[r2SCAN+rVV10] wurtzite GaN doped with 16.7% Lu on the cation sites, fully relaxed, single Ga40Lu8N48 SQS, single domain: clamped-ion piezoelectric constant e33 = -0.85 C/m², internal-strain part of the piezoelectric constant e33 = 2.11 C/m², clamped-ion elastic constant C33 = 401 GPa
[r2SCAN+rVV10] wurtzite Al0.75Sc0.25N doped with Zr (6.25% of cation sites), charge-compensated by cation vacancies (2.08% of cation sites), (0001)-oriented film at +3% biaxial strain, single Al32Sc12Zr3N48 special quasirandom structure, monodomain (remark: functionals disagree widely): clamped-ion piezoelectric constant e33 = -0.19 C/m², internal-strain part of the piezoelectric constant e33 = 7.13 C/m²
[r2SCAN+rVV10] polar orthorhombic (Pca21) Hf0.5Zr0.5O2 with Sc on 6.25% of the cation sites and compensating vacancies on 1.56% of the O sites, film orientation (001), biaxial strain -2%, alloy model: one Hf15Zr15Sc2O63 SQS, domain state: single, tensor axes: 1 = long axis, 3 = P direction from the fluorite reference (remark: functionals disagree widely): clamped-ion piezoelectric constant e33 = 0.65 C/m², internal-strain part of the piezoelectric constant e33 = -1.35 C/m²
[r2SCAN+rVV10] wurtzite AlN with Mg on 25% of the cation sites and Ta on 12.5% of the cation sites, (0001) film at 0% biaxial strain, one quasi-random Al30Mg12Ta6N48 cell, single domain: clamped-ion piezoelectric constant e33 = -0.46 C/m², internal-strain part of the piezoelectric constant e33 = 2.51 C/m², clamped-ion elastic constant C33 = 403 GPa
[r2SCAN+rVV10] polar Pca2₁ phase of HfO2 with 25 cat.% Ce, cell and ions relaxed to zero stress, single Hf24Ce8O64 SQS cell, single-domain state, 1 along the long axis, 3 along P measured from the fluorite phase: clamped-ion piezoelectric constant e33 = 0.58 C/m², internal-strain part of the piezoelectric constant e33 = -2.04 C/m², clamped-ion elastic constant C33 = 421 GPa
[r2SCAN+rVV10] polar orthorhombic (Pca21) HfO2 with In on 6.25% of the cation sites and compensating vacancies on 1.56% of the O sites, film orientation (001), biaxial strain 0%, alloy model: one Hf30In2O63 SQS, domain state: single, tensor axes: 1 = long axis, 3 = P direction from the fluorite reference: clamped-ion piezoelectric constant e33 = 0.58 C/m², internal-strain part of the piezoelectric constant e33 = -1.77 C/m², clamped-ion elastic constant C33 = 451 GPa
[r2SCAN+rVV10] wurtzite GaN doped with 8.33% B on the cation sites, (0001)-oriented film at 0% biaxial strain, single Ga44B4N48 special quasirandom structure, monodomain: clamped-ion piezoelectric constant e33 = -0.87 C/m², internal-strain part of the piezoelectric constant e33 = 1.46 C/m², clamped-ion elastic constant C33 = 489 GPa
[r2SCAN+rVV10] wurtzite AlN doped with 16.7% La on the cation sites, (0001)-oriented film at +1% biaxial strain, single Al40La8N48 special quasirandom structure, monodomain: clamped-ion piezoelectric constant e33 = -0.60 C/m², internal-strain part of the piezoelectric constant e33 = 1.93 C/m², clamped-ion elastic constant C33 = 388 GPa
[r2SCAN+rVV10] wurtzite-type AlN with zinc substituted on 6.25% and tungsten on 2.08% of the cation sites, fully relaxed, single Al44Zn3WN48 SQS, single domain: clamped-ion piezoelectric constant e33 = -0.48 C/m², internal-strain part of the piezoelectric constant e33 = 2.02 C/m², clamped-ion elastic constant C33 = 463 GPa
[r2SCAN+rVV10] wurtzite GaN with Yb on 25% of the cation sites, stress-free, one quasi-random Ga36Yb12N48 cell, single domain: clamped-ion piezoelectric constant e33 = -0.81 C/m², internal-strain part of the piezoelectric constant e33 = 2.41 C/m², clamped-ion elastic constant C33 = 374 GPa
[r2SCAN+rVV10] wurtzite Al0.75Sc0.25N doped with 16.7% Y on the cation sites, (0001)-oriented film at +3% biaxial strain, single Al28Sc12Y8N48 special quasirandom structure, monodomain: clamped-ion piezoelectric constant e33 = -0.28 C/m², internal-strain part of the piezoelectric constant e33 = 3.68 C/m², clamped-ion elastic constant C33 = 318 GPa
[r2SCAN+rVV10] wurtzite-type GaN with magnesium substituted on 33.3% and niobium on 16.7% of the cation sites, fully relaxed, single Ga24Mg16Nb8N48 SQS, single domain: clamped-ion piezoelectric constant e33 = -0.69 C/m², internal-strain part of the piezoelectric constant e33 = 2.48 C/m², clamped-ion elastic constant C33 = 370 GPa
[r2SCAN+rVV10] wurtzite Al0.67Sc0.33N in which Ca replaces 12.5% of the cations and 4.17% of the N sites are left vacant for charge compensation, fully relaxed, single Al26Sc16Ca6N46 SQS, single domain (remark: linear only in small strains): clamped-ion piezoelectric constant e33 = -0.31 C/m², internal-strain part of the piezoelectric constant e33 = 3.42 C/m², clamped-ion elastic constant C33 = 315 GPa
[r2SCAN+rVV10] wurtzite-type Al0.67Sc0.33N with calcium substituted on 8.33% and hafnium on 8.33% of the cation sites, fully relaxed, single Al24Sc16Hf4Ca4N48 SQS, single domain (remark: functionals disagree widely): clamped-ion piezoelectric constant e33 = -0.44 C/m², internal-strain part of the piezoelectric constant e33 = 3.65 C/m²
[r2SCAN+rVV10] wurtzite-structure Al0.67Sc0.33N with 6.25% anion-site occupancy by oxygen and 2.08% charge-compensating metal-site vacancies, fully relaxed, single Al31Sc16N45O3 SQS, single domain: clamped-ion piezoelectric constant e33 = -0.49 C/m², internal-strain part of the piezoelectric constant e33 = 2.87 C/m², clamped-ion elastic constant C33 = 359 GPa
[r2SCAN+rVV10] wurtzite Al0.75Sc0.25N doped with 16.7% Ga on the cation sites, (0001)-oriented film at +2% biaxial strain, single Al28Sc12Ga8N48 special quasirandom structure, monodomain: clamped-ion piezoelectric constant e33 = -0.47 C/m², internal-strain part of the piezoelectric constant e33 = 3.07 C/m², clamped-ion elastic constant C33 = 364 GPa
[r2SCAN+rVV10] wurtzite GaN doped with 8.33% Sc on the cation sites, (0001)-oriented film at -1% biaxial strain, single Ga44Sc4N48 special quasirandom structure, monodomain: clamped-ion piezoelectric constant e33 = -0.92 C/m², internal-strain part of the piezoelectric constant e33 = 1.75 C/m², clamped-ion elastic constant C33 = 452 GPa
[r2SCAN+rVV10] Mg- and Mo-codoped o-ZrO2 (Pca2₁), Mg at 3.12% and Mo at 3.12% of the cation sublattice, cell and ions relaxed to zero stress, single Zr30MgMoO64 SQS cell, single-domain state, 1 along the long axis, 3 along P measured from the fluorite phase: clamped-ion piezoelectric constant e33 = 0.65 C/m², internal-strain part of the piezoelectric constant e33 = -2.55 C/m², clamped-ion elastic constant C33 = 424 GPa
[r2SCAN+rVV10] polar orthorhombic (Pca21) ZrO2 with Dy on 6.25% of the cation sites and compensating vacancies on 1.56% of the O sites, stress-free, one quasi-random Zr30Dy2O63 cell, single domain, axis 1 the long one and 3 along the polarization as counted from fluorite: clamped-ion piezoelectric constant e33 = 0.61 C/m², internal-strain part of the piezoelectric constant e33 = -2.16 C/m², clamped-ion elastic constant C33 = 415 GPa
[r2SCAN+rVV10] wurtzite-type GaN with calcium substituted on 16.7% and titanium on 16.7% of the cation sites, (0001)-oriented film at +2% biaxial strain, single Ga32Ca8Ti8N48 special quasirandom structure, monodomain: clamped-ion piezoelectric constant e33 = -0.80 C/m², internal-strain part of the piezoelectric constant e33 = 2.32 C/m², clamped-ion elastic constant C33 = 342 GPa
[r2SCAN+rVV10] polar orthorhombic (Pca21) HfO2 with La on 6.25% of the cation sites and compensating vacancies on 1.56% of the O sites, film orientation (001), biaxial strain +3%, alloy model: one Hf30La2O63 SQS, domain state: single, tensor axes: 1 = long axis, 3 = P direction from the fluorite reference: clamped-ion piezoelectric constant e33 = 0.49 C/m², internal-strain part of the piezoelectric constant e33 = -3.43 C/m², clamped-ion elastic constant C33 = 407 GPa
[r2SCAN+rVV10] polar orthorhombic (Pca21) ZrO2 with Mg on 3.12% of the cation sites and compensating vacancies on 1.56% of the O sites, film orientation (111), biaxial strain +1%, alloy model: one Zr31MgO63 SQS, domain state: single, tensor axes: 1 = long axis, 3 = P direction from the fluorite reference: clamped-ion piezoelectric constant e33 = 0.61 C/m², internal-strain part of the piezoelectric constant e33 = -1.98 C/m², clamped-ion elastic constant C33 = 410 GPa
[r2SCAN+rVV10] wurtzite-type Al0.67Sc0.33N with magnesium substituted on 4.17% and hafnium on 4.17% of the cation sites, fully relaxed, single Al28Sc16Hf2Mg2N48 SQS, single domain: clamped-ion piezoelectric constant e33 = -0.49 C/m², internal-strain part of the piezoelectric constant e33 = 3.21 C/m², clamped-ion elastic constant C33 = 350 GPa
[r2SCAN+rVV10] polar orthorhombic (Pca21) Hf0.5Zr0.5O2 with Sb on 6.25% of the cation sites and compensating vacancies on 1.56% of the O sites, stress-free, one quasi-random Hf15Zr15Sb2O63 cell, single domain, axis 1 the long one and 3 along the polarization as counted from fluorite: clamped-ion piezoelectric constant e33 = 0.65 C/m², internal-strain part of the piezoelectric constant e33 = -1.95 C/m², clamped-ion elastic constant C33 = 420 GPa
[r2SCAN+rVV10] wurtzite-type Al0.67Sc0.33N with calcium substituted on 2.08% and silicon on 2.08% of the cation sites, fully relaxed, single Al30Sc16SiCaN48 SQS, single domain: clamped-ion piezoelectric constant e33 = -0.51 C/m², internal-strain part of the piezoelectric constant e33 = 3.03 C/m², clamped-ion elastic constant C33 = 363 GPa
[r2SCAN+rVV10] orthorhombic Pca2₁ HfO2, (011) thin film under -2% epitaxial strain, equal biaxial, single-domain, Cartesian 1 along the longest lattice vector, 3 along +P with fluorite as the zero of polarization: clamped-ion piezoelectric constant e33 = 0.64 C/m², internal-strain part of the piezoelectric constant e33 = -2.09 C/m², clamped-ion elastic constant C33 = 479 GPa
[r2SCAN+rVV10] polar orthorhombic HfO2 doped with 6.25% Y (cation-site basis) with both compensating (1.56%) and uncompensated (3.12%) vacancies on the O sites, cell and ions relaxed to zero stress, single Hf30Y2O61 SQS cell, single-domain state, 1 along the long axis, 3 along P measured from the fluorite phase (remark: an electronic state is unsure): clamped-ion piezoelectric constant e33 = 0.58 C/m², internal-strain part of the piezoelectric constant e33 = -2.07 C/m², clamped-ion elastic constant C33 = 426 GPa
[r2SCAN+rVV10] Al/F co-substituted polar orthorhombic HfO2, Al at 6.25% of the cation sublattice and F at 3.12% of the anion sublattice, cell and ions relaxed to zero stress, single Hf30Al2O62F2 SQS cell, single-domain state, 1 along the long axis, 3 along P measured from the fluorite phase: clamped-ion piezoelectric constant e33 = 0.57 C/m², internal-strain part of the piezoelectric constant e33 = -2.14 C/m², clamped-ion elastic constant C33 = 457 GPa
[r2SCAN+rVV10] wurtzite-type GaN with beryllium substituted on 16.7% and titanium on 16.7% of the cation sites, fully relaxed, single Ga32Be8Ti8N48 SQS, single domain: clamped-ion piezoelectric constant e33 = -0.97 C/m², internal-strain part of the piezoelectric constant e33 = 2.18 C/m², clamped-ion elastic constant C33 = 438 GPa
[r2SCAN+rVV10] orthorhombic Pca2₁ Hf0.5Zr0.5O2, film orientation (001), biaxial strain -1%, alloy model: one Hf16Zr16O64 SQS, domain state: single, tensor axes: 1 = long axis, 3 = P direction from the fluorite reference: clamped-ion piezoelectric constant e33 = 0.66 C/m², internal-strain part of the piezoelectric constant e33 = -1.88 C/m², clamped-ion elastic constant C33 = 447 GPa
[r2SCAN+rVV10] wurtzite-type AlN with zinc substituted on 8.33% and hafnium on 8.33% of the cation sites, (0001)-oriented film at -1% biaxial strain, single Al40Zn4Hf4N48 special quasirandom structure, monodomain: clamped-ion piezoelectric constant e33 = -0.57 C/m², internal-strain part of the piezoelectric constant e33 = 2.14 C/m², clamped-ion elastic constant C33 = 461 GPa
[r2SCAN+rVV10] polar orthorhombic (Pca21) HfO2 with Gd on 6.25% of the cation sites and compensating vacancies on 1.56% of the O sites, (111) film at -3% biaxial strain, one quasi-random Hf30Gd2O63 cell, single domain, axis 1 the long one and 3 along the polarization as counted from fluorite: clamped-ion piezoelectric constant e33 = 0.59 C/m², internal-strain part of the piezoelectric constant e33 = -2.66 C/m², clamped-ion elastic constant C33 = 481 GPa